Compound & Space group & Case & Functional & Remark & Result & measured \\
\hline
In$_2$AlAsSe$_3$ & Cm, no. 8 & - & HSE06 & - & calculated E$_g$^dir 1.37 eV & - \\
PdAu & I4$_1$/amd, no. 141 & (001) face & r2SCAN & - & surface energy σ 1.5 J m-2 & - \\
CuCoF$_3$ & P2$_1$/c, no. 14 & - & r²SCAN+U & - & density 5.16 g cm⁻³; energy above the lowest-energy combination of other phases 39 meV atom⁻¹; electronic density of states at the Fermi level N(E$_F$) 0.04 per eV per atom & - \\
Pt2IrO6 & Pmn21 & - & r2SCAN & the magnetic order is undecided & largest atom-resolved magnetic moment 0.30 μ_B; magnetic polarization J 0.09 T; modulus of the electron spin polarization P(E$_F$) 22 %; ferromagnetic stabilization energy relative to the lowest competing magnetic order -0.2 meV per magnetic atom & - \\
Au$_6$AlP$_3$ & P-1, no. 2 & - & r²SCAN+rVV10 & - & heat of formation -0.1 eV atom⁻¹ & - \\
RuCrBa2O6 & No. 166 & - & r2SCAN & - & density 6.57 g cm⁻³; energy above the lowest-energy combination of other phases 10 meV atom⁻¹; cohesive energy 5.50 eV atom⁻¹ & - \\
La$_2$ZrO$_5$ & Pnma, no. 62 & - & r2SCAN & - & average volume per atom 13 Å³ per atom & - \\
LaCu$_7$O$_{12}$ & Im-3, no. 204 & - & r²SCAN+U & - & heat of formation -1.0 eV atom⁻¹ & - \\
Ca$_7$B$_2$ & C2/m, no. 12 & - & r2SCAN & - & magnetic moment per atom 0.0 μB/atom & - \\
Mg$_3$GePo$_4$ & Pm-3m, no. 221 & (100) face & r2SCAN & - & surface energy σ 0.2 J m-2 & - \\
CaRhF6 & R-3 & - & HSE06 & the magnetic order is undecided & largest atom-resolved magnetic moment 0.62 μ_B; magnetic polarization J 0.09 T & - \\
Au$_5$SbS$_4$ & Cc, no. 9 & - & r²SCAN+rVV10 & - & average volume per atom 23 Å³ per atom & - \\
HgNbSe$_3$ & C2, no. 5 & - & r²SCAN+rVV10 & - & largest atom-resolved magnetic moment 0.51 μ_B; magnetic polarization J 0.00 T; ferromagnetic stabilization energy relative to the lowest competing magnetic order -11 meV per magnetic atom & - \\
CaRuO$_5$ & P2$_1$/c, no. 14 & - & r2SCAN & - & density 3.78 g cm⁻³; energy above the lowest-energy combination of other phases 175 meV atom⁻¹; cohesive energy 4.62 eV atom⁻¹ & - \\
Sc$_2$MgFeRh$_2$ & P-3m1, no. 164 & double counting: fixed, bands: r2scan, kelvin: 600 & r²SCAN+DMFT at 600 K with a fixed double counting & - & magnetic-ion contribution to the states at the poorer edge of the DMFT gap (0 if there is no gap or a wide band sets it) 0.00 % & - \\
Nb$_2$CrZnB$_4$ & Pmmm, no. 47 & - & r2SCAN & - & elastic shear modulus 140.7 GPa; Young modulus 345 GPa & - \\
HfMo$_4$C$_5$ & R-3m, no. 166 & - & PBEsol & - & heat of formation -0.3 eV atom⁻¹ & - \\
Ti$_6$Cr$_6$SnGe$_5$ & P-62m, no. 189 & - & r2SCAN & - & largest atom-resolved magnetic moment 2.53 μ_B; magnetic polarization J 0.44 T; modulus of the electron spin polarization P(E$_F$) 23 %; ferromagnetic stabilization energy relative to the lowest competing magnetic order 118 meV per magnetic atom & - \\
Fe$_2$TiO$_4$ & C2/m, no. 12 & - & r²SCAN+U & - & density 4.76 g cm⁻³; energy above the lowest-energy combination of other phases 11 meV atom⁻¹ & Fe2TiO4 (ulvöspinel, Fd-3m): density 4.8 g/cm³ \\
Mo$_3$Co$_2$C & P4$_1$32, no. 213 & - & r2SCAN & the magnetic order is undecided & largest atom-resolved magnetic moment 1.74 μ_B; magnetic polarization J 0.50 T; modulus of the electron spin polarization P(E$_F$) 44 %; ferromagnetic stabilization energy relative to the lowest competing magnetic order 4 meV per magnetic atom & - \\
AgSbTe3 & C2/m & - & r²SCAN+rVV10 & - & heat of formation 0.0 eV atom⁻¹ & - \\
PbTiO4 & Pca21 & - & r²SCAN+rVV10 & - & density 7.57 g cm⁻³; energy above the lowest-energy combination of other phases 9 meV atom⁻¹; cohesive energy 5.43 eV atom⁻¹ & - \\
CoNi4GeTe2 & R3m & - & r2SCAN & - & average volume per atom 16 Å³ per atom & - \\
ZnPtCrO$_3$ & P-1, no. 2 & - & r²SCAN+U & - & average volume per atom 11 Å³ per atom & - \\